Computed values

LAK on r2SCAN geometries gives a Ga atom (neighbours O at 1.84, 1.84 and 1.87 Å; H at 1.55 Å; nearest metal Ga at 3.11 Å; 1.55 Å from the defect) at interstitial H (charge -1; as H on metal; nearest metals Ga at 1.5 Å, In at 1.9 Å, In at 3.1 Å, Ga at 3.2 Å and Ga at 3.2 Å) in In-Ga-O in the amorphous phase (In:Ga at. ratio 1:1) (remark: such values missed their lab check; a learned potential made the glass; usually not the lowest form at this charge) a quadrupole coupling C_Q of ⁷¹Ga of -12.5 MHz and a field-gradient asymmetry η of 0.88. PBEsol on r2SCAN geometries predicts that slip by 1/3[-12-10] on the (10-10) plane in Ru (space group No. 194) (2% biaxial tensile strain in the plane) (remark: not checked against measurements) has a unstable stacking fault energy (relaxed only along the normal) of 1365 mJ/m². harmonic transition-state theory on optB88-vdW//rev-vdW-DF2 predicts that bond scission in MoO(NH2)Cl* to give MoOCl* and NH2* on a β-Mo2N(001) slab terminated by Mo and N atoms (remark: the same calculation in rev-vdW-DF2 missed its lab check on barriers) has a log10 of the forward rate constant in s⁻¹ (200 °C) of 6.7, a log10 of the forward rate constant in s⁻¹ (300 °C) of 7.8, a log10 of the forward rate constant in s⁻¹ (400 °C) of 8.6 and a log10 of the backward rate constant in s⁻¹ (300 °C, per site at unit coverages) of 8.0. HSE06 gives nitrogen replacing oxygen in c-In2O3 (charge +3, spin 1, about C1 symmetry, nucleus: O with 1 N at 1.26 Å and 1 In at 2.37 Å, 1.26 Å from the atom with the most spin) an isotropic ¹⁷O hyperfine coupling a of -26.7 MHz, an axial ¹⁷O hyperfine coupling b (A∥ = a + 2b) of 26.8 MHz, a quadrupole coupling eQVzz/h of ¹⁷O of -7.40 MHz, a field-gradient asymmetry η of 0.16, a net spin on the atom (in its Voronoi cell) of 0.581 electrons and a net s spin on the atom (in its PAW sphere) of 0.009 electrons. HSE06 on r2SCAN+rVV10 geometries gives tetragonal P42/nmc Hf0.5Zr0.5O2 with Sn substituting 6.25% of the cations (polar-phase (001) in-plane lattice, ε_∥ = -2%, this phase in its lowest-energy epitaxial orientation, single quasirandom Hf15Zr15Sn2O64 supercell) (remark: not checked against measurements; the tetragonal cell is distorted, and is tetragonal only on average) a theoretical band gap (counting any defect levels) of 5.73 eV. ωB97M-V//ωB97X-D3(BJ) predicts that gaseous SiH2(PH3) (name: dihydrido(phosphine)silicon) has a Si 3p share of the orbital emptied by vertical ionization of 59 %, a Si 3s share of the orbital emptied by vertical ionization of 24 %, a H 1s share of the orbital emptied by vertical ionization of 12 % and a root-mean-square radius of the orbital emptied by vertical ionization of 1.7 Å. DD-PBE0 on HSE06 geometries predicts that Fe on Ti's site in rutile TiO2 (space group P42/mnm) (charge +1, spin 3/2, about C2v symmetry, nucleus: O with 3 Ti at 1.88 to 2.20 Å, 4.34 Å from the atom with the most spin) (remark: this charge is never the stable one; the ground state is unsure) has an isotropic ¹⁷O hyperfine coupling a of 0.25 MHz, an axial ¹⁷O hyperfine coupling b (A∥ = a + 2b) of 0.29 MHz, a quadrupole coupling eQVzz/h of ¹⁷O of -2.17 MHz and a net spin on the atom (in its Voronoi cell) of -0.004 electrons. B2GP-PLYP-D3(BJ)//ωB97X-D3(BJ) gives the gas-phase dissociative ionization e⁻ + MoO2Et → MoO2⁺ + C2H5 + 2 e⁻ (remark: not checked against measurements; spin-contaminated) a thermochemical threshold energy at 0 K of 11.73 eV. r2SCAN on HSE06 geometries predicts that a zirconium-site vacancy in HfZrO4 (space group No. 7) (polar orthorhombic phase, Hf and Zr in alternate (001) planes, charge -1, spin 1/2, about C1 symmetry, nucleus: Zr with 7 O at 2.09 to 2.32 Å, 2.98 Å from the atom with the most spin) (remark: the state is in doubt; the isotropic part lacks core polarization; in a test radical the isotropic part was over 25% off the all-electron value) has an axial ⁹¹Zr hyperfine coupling b (A∥ = a + 2b) of -4.44 MHz. PBE0-D3(BJ)//ωB97X-D3(BJ) predicts that gaseous VO(OiPr)⁻ (quartet, anion of: isopropoxooxovanadium) (remark: the doublet is spin-contaminated, so the true gap may differ much) has an electronic energy of the doublet relative to the quartet of 0.47 eV. r²SCAN gives a near-interface Si dangling bond with three O back-bonds at SiO2/Si(001) (3.1 Å into the amorphous SiO2 from interface 1, total charge 0, reaction: Si• + H2 → Si-H + H) (remark: one path at one site in one model; an end point may not be fully relaxed; the products have a lower arrangement; only H's modes are counted; the same calculation in HSE06 missed its lab check) a zero-point correction to the forward barrier (with hydrogen) of -0.103 eV, a zero-point correction to the forward barrier (with deuterium) of -0.073 eV, a zero-point correction to the reverse barrier (with hydrogen) of -0.062 eV, a zero-point correction to the reverse barrier (with deuterium) of -0.044 eV, a zero-point correction to the reaction energy (with hydrogen) of -0.041 eV and a zero-point correction to the reaction energy (with deuterium) of -0.029 eV. r2SCAN+rVV10//rev-vdW-DF2 gives the reaction NH3* + Br* → NH2* + HBr* on the Mo(111) surface (remark: the same calculation in rev-vdW-DF2 missed its lab check) an activation barrier from the separately adsorbed reactants of 2.16 eV.